Simulation summary

PBEsol+DMFT predicts that Ti3Mo2Co (P4/mmm) has a maximum long-time d-shell magnetic moment in the paramagnetic phase of 0.265 μB, a largest instantaneous d-shell magnetic moment of 1.776 μB and a quasiparticle mass enhancement of 1.240.